Relaxed structures from a DFT study of the step O-MoCl4* + H2S → O-MoCl3(SH)* + HCl (earlier: MoCl5 binds at O-H and loses Cl as HCl) on α-cristobalite SiO2(101) with 4.9 single silanols per nm²

They can include metastable forms, forms that only their symmetry keeps from distorting, and reference structures, such as a clean host or a free molecule. Many lattices were held, and may come from another functional. Learned potentials proposed many of the starting structures, and made any amorphous part.

A slab (3 Cl, 16 H, 1 Mo, 64 O, 1 S and 32 Si atoms, net moment 1 μB), relaxed in r2SCAN+rVV10 with the first 40 atoms held:
117
Lattice="12.8567 0 0 -2.0524 12.6918 0 0 0 21" pbc="T T F"
H 7.08 2.814 4.75
H 3.353 5.987 4.75
H -0.375 9.16 4.75
H 8.755 12.333 4.75
H 1.73 0.184 5.224
H 10.859 3.357 5.224
H 7.132 6.53 5.224
H 3.405 9.703 5.224
O 5.86 1.102 6.082
Si 6.589 2.542 6.105
O 2.133 4.275 6.082
Si 2.862 5.715 6.105
O 11.262 7.448 6.082
Si -0.866 8.888 6.105
O 7.535 10.621 6.082
Si 8.264 12.061 6.105
O 9.266 0.518 6.524
O 5.539 3.691 6.524
O 1.812 6.864 6.524
O 10.942 10.037 6.524
Si 2.254 0.294 6.593
O 0 2.816 6.648
Si 11.383 3.467 6.593
O 9.129 5.989 6.648
Si 7.656 6.64 6.593
O 5.402 9.162 6.648
Si 3.929 9.813 6.593
O 1.675 12.335 6.648
O 2.383 1.84 7.04
O 11.512 5.013 7.04
O 7.785 8.186 7.04
O 4.058 11.358 7.04
Si 5.232 0.017 7.095
Si 1.505 3.19 7.095
Si 10.634 6.363 7.095
Si 6.907 9.536 7.095
O 7.806 2.577 7.164
O 4.078 5.75 7.164
O 0.351 8.923 7.164
O 9.48 12.096 7.164
Si 9.108 1.718 7.606
O 10.409 2.676 7.616
Si 5.378 4.893 7.608
O 6.682 5.847 7.617
Si 1.648 8.063 7.599
O 2.951 9.022 7.62
Si 10.776 11.239 7.594
O -0.769 12.186 7.62
O 5.258 0.642 8.589
O 1.537 3.837 8.569
O 10.651 7.007 8.575
O 6.954 10.159 8.58
O 8.941 1.131 9.103
O 5.182 4.332 9.111
O 1.427 7.486 9.092
O 10.533 10.663 9.08
O 0.151 2.113 9.978
Si 0.894 3.552 10.016
O 9.266 5.317 10.019
Si 10.025 6.747 10.039
O 5.513 8.492 10.018
Si 6.323 9.896 10.036
O 1.825 11.648 10.025
Si 4.65 0.391 10.059
O 3.615 1.565 10.442
O -0.152 4.725 10.379
O 9 7.937 10.411
O 5.305 11.106 10.369
Si 9.453 1.335 10.63
Si 5.702 4.513 10.639
Si 1.962 7.617 10.613
Si 11.079 10.838 10.587
O -0.304 10.163 10.679
O 7.175 3.883 10.814
O 3.443 7.013 10.754
O 10.93 0.716 10.853
O 9.564 2.897 11.009
O 2.077 9.187 11.041
Si 1.214 10.538 11.007
O -1.589 12.388 10.998
Si 12.479 1.077 11.115
O 2.072 3.588 11.121
Si 8.711 4.266 11.129
O 5.813 6.067 11.068
O 11.22 6.773 11.128
Si 4.962 7.437 11.125
O 5.819 0.379 11.174
O 7.48 9.903 11.161
Si 3.383 2.743 11.541
Si -0.357 5.868 11.514
Si 5.108 12.221 11.521
O 8.413 0.548 11.59
O 4.677 3.708 11.6
O 0.951 6.822 11.586
Si 8.814 9.072 11.561
O 10.081 10.079 11.592
O 1.292 11.211 12.528
O -0.157 1.745 12.584
O 8.827 4.907 12.613
O 5.135 8.051 12.615
H 4.986 8.992 12.775
H 0.746 1.709 12.936
O -0.719 5.182 12.942
O 4.914 11.386 12.902
O 2.979 2.129 12.987
H 9.714 5.066 12.961
O 8.709 8.448 13.044
H -0.367 4.303 13.119
H 7.995 7.828 13.222
H 3.611 1.608 13.503
H 4.502 11.829 13.656
Cl -0.25 9.15 14.094
Mo 1.215 10.894 14.309
Cl 4.69 0.061 14.801
H -1.413 11.298 15.273
S -0.37 12.147 15.369
Cl 2.615 9.606 15.522

A slab (3 Cl, 16 H, 1 Mo, 64 O, 1 S and 32 Si atoms, net moment 1 μB), relaxed in rev-vdW-DF2 with the first 40 atoms held:
117
Lattice="12.8567 0 0 -2.0524 12.6918 0 0 0 21" pbc="T T F"
H 7.08 2.814 4.75
H 3.353 5.987 4.75
H -0.375 9.16 4.75
H 8.755 12.333 4.75
H 1.73 0.184 5.224
H 10.859 3.357 5.224
H 7.132 6.53 5.224
H 3.405 9.703 5.224
O 5.86 1.102 6.082
Si 6.589 2.542 6.105
O 2.133 4.275 6.082
Si 2.862 5.715 6.105
O 11.262 7.448 6.082
Si -0.866 8.888 6.105
O 7.535 10.621 6.082
Si 8.264 12.061 6.105
O 9.266 0.518 6.524
O 5.539 3.691 6.524
O 1.812 6.864 6.524
O 10.942 10.037 6.524
Si 2.254 0.294 6.593
O 0 2.816 6.648
Si 11.383 3.467 6.593
O 9.129 5.989 6.648
Si 7.656 6.64 6.593
O 5.402 9.162 6.648
Si 3.929 9.813 6.593
O 1.675 12.335 6.648
O 2.383 1.84 7.04
O 11.512 5.013 7.04
O 7.785 8.186 7.04
O 4.058 11.358 7.04
Si 5.232 0.017 7.095
Si 1.505 3.19 7.095
Si 10.634 6.363 7.095
Si 6.907 9.536 7.095
O 7.806 2.577 7.164
O 4.078 5.75 7.164
O 0.351 8.923 7.164
O 9.48 12.096 7.164
Si 9.109 1.713 7.627
O 10.418 2.677 7.647
Si 5.379 4.888 7.629
O 6.691 5.848 7.648
Si 1.649 8.058 7.621
Si 10.777 11.235 7.615
O 2.96 9.023 7.651
O -0.76 12.186 7.651
O 5.257 0.649 8.603
O 1.542 3.848 8.58
O 10.647 7.017 8.587
O 6.958 10.173 8.589
O 8.932 1.109 9.129
O 5.171 4.314 9.14
O 1.418 7.465 9.121
O 10.518 10.647 9.108
O 0.158 2.098 9.996
Si 0.886 3.558 10.033
O 9.266 5.306 10.049
O 5.51 8.481 10.028
Si 4.64 0.398 10.083
Si 10.014 6.755 10.063
Si 6.311 9.904 10.05
O 1.823 11.637 10.058
O -0.186 4.728 10.385
O 8.967 7.944 10.434
O 5.267 11.111 10.375
O 3.582 1.573 10.459
Si 1.973 7.59 10.649
Si 11.089 10.812 10.621
Si 9.468 1.308 10.663
Si 5.716 4.491 10.674
O -0.296 10.1 10.698
O 7.188 3.825 10.837
O 3.458 6.958 10.785
O 10.947 0.658 10.879
O 9.614 2.879 11.044
Si 1.223 10.513 11.05
O -1.538 12.369 11.04
O 5.863 6.055 11.104
O 2.121 9.169 11.084
O 5.807 0.41 11.219
Si 12.499 1.056 11.151
O 2.06 3.623 11.159
Si 8.726 4.241 11.171
O 11.213 6.805 11.167
Si 4.98 7.419 11.157
O 7.461 9.938 11.198
Si -0.376 5.862 11.55
O 8.421 0.532 11.644
Si 3.366 2.749 11.582
O 0.956 6.805 11.645
Si 8.791 9.077 11.606
Si 5.091 12.218 11.558
O 4.682 3.702 11.66
O 10.085 10.069 11.651
O -0.148 1.739 12.631
O 1.266 11.175 12.588
O 8.823 4.873 12.673
O 5.159 8.044 12.658
H 4.969 8.99 12.814
O 4.882 11.36 12.939
H 0.768 1.714 12.981
O 2.939 2.123 13.032
H 9.718 5.043 13.026
O -0.762 5.154 12.977
H -0.421 4.254 13.135
O 8.66 8.451 13.102
H 7.872 7.913 13.291
H 3.579 1.598 13.557
H 4.446 11.807 13.693
Cl -0.358 9.175 14.185
Mo 1.147 10.887 14.385
Cl 4.654 0.045 14.855
H -1.504 11.375 15.323
S -0.425 12.205 15.396
Cl 2.488 9.608 15.683

A slab (3 Cl, 16 H, 1 Mo, 64 O, 1 S and 32 Si atoms, net moment 1 μB), relaxed in PBEsol with the first 40 atoms held:
117
Lattice="12.8567 0 0 -2.0524 12.6918 0 0 0 21" pbc="T T F"
H 7.08 2.814 4.75
H 3.353 5.987 4.75
H -0.375 9.16 4.75
H 8.755 12.333 4.75
H 1.73 0.184 5.224
H 10.859 3.357 5.224
H 7.132 6.53 5.224
H 3.405 9.703 5.224
O 5.86 1.102 6.082
Si 6.589 2.542 6.105
O 2.133 4.275 6.082
Si 2.862 5.715 6.105
O 11.262 7.448 6.082
Si -0.866 8.888 6.105
O 7.535 10.621 6.082
Si 8.264 12.061 6.105
O 9.266 0.518 6.524
O 5.539 3.691 6.524
O 1.812 6.864 6.524
O 10.942 10.037 6.524
Si 2.254 0.294 6.593
O 0 2.816 6.648
Si 11.383 3.467 6.593
O 9.129 5.989 6.648
Si 7.656 6.64 6.593
O 5.402 9.162 6.648
Si 3.929 9.813 6.593
O 1.675 12.335 6.648
O 2.383 1.84 7.04
O 11.512 5.013 7.04
O 7.785 8.186 7.04
O 4.058 11.358 7.04
Si 5.232 0.017 7.095
Si 1.505 3.19 7.095
Si 10.634 6.363 7.095
Si 6.907 9.536 7.095
O 7.806 2.577 7.164
O 4.078 5.75 7.164
O 0.351 8.923 7.164
O 9.48 12.096 7.164
Si 9.112 1.716 7.621
O 10.416 2.679 7.635
Si 5.381 4.892 7.625
O 6.688 5.849 7.635
Si 1.65 8.061 7.616
O 2.957 9.023 7.639
Si 10.779 11.239 7.609
O -0.761 12.187 7.639
O 5.234 0.613 8.612
O 1.551 3.85 8.572
O 10.644 7.006 8.587
O 6.952 10.16 8.591
O 8.953 1.127 9.128
O 5.194 4.343 9.146
O 1.424 7.489 9.121
O 10.537 10.677 9.111
O 0.162 2.11 9.976
Si 0.891 3.564 10.019
O 5.47 8.513 10.037
Si 4.649 0.409 10.109
O 9.226 5.337 10.051
Si 10.008 6.762 10.06
Si 6.303 9.911 10.052
O 1.812 11.667 10.176
O -0.182 4.731 10.357
O 8.993 7.972 10.426
O 5.291 11.14 10.375
O 3.616 1.604 10.466
Si 11.069 10.857 10.634
Si 9.465 1.348 10.664
Si 5.699 4.54 10.689
Si 1.945 7.609 10.658
O 3.43 6.997 10.815
O -0.323 10.15 10.756
O 10.947 0.733 10.919
O 7.165 3.89 10.908
O 9.575 2.918 11.035
O 2.056 3.632 11.145
O 5.825 6.101 11.118
O 2.069 9.176 11.114
Si 1.193 10.528 11.13
O -1.568 12.407 11.059
O 5.84 0.443 11.21
Si 12.503 1.109 11.161
Si 8.712 4.285 11.192
O 11.203 6.786 11.162
Si 4.948 7.464 11.175
O 7.447 9.922 11.2
Si -0.385 5.845 11.531
O 8.436 0.556 11.642
Si 3.366 2.776 11.577
O 0.929 6.803 11.635
Si 8.792 9.091 11.6
O 10.054 10.116 11.646
Si 5.112 12.243 11.554
O 4.658 3.751 11.662
O -0.099 1.825 12.614
O 8.883 4.91 12.685
O 5.133 8.095 12.666
O 1.232 11.112 12.695
H 4.994 9.054 12.802
H 0.837 1.821 12.921
O -0.767 5.108 12.941
O 4.894 11.4 12.938
O 2.923 2.155 13.021
H -0.465 4.183 13.04
H 9.802 5.056 12.988
O 8.682 8.464 13.091
H 7.926 7.881 13.272
H 3.552 1.605 13.542
H 4.407 11.854 13.661
Mo 1.221 10.97 14.502
Cl -0.27 9.265 14.587
Cl 4.717 0.161 14.753
S -0.273 12.349 15.513
H -1.34 11.501 15.578
Cl 2.643 9.835 15.819
